Calculated properties

## CoNi3Si2 (#26)
r2SCAN meta-GGA results
formation energy: -0.48 eV per atom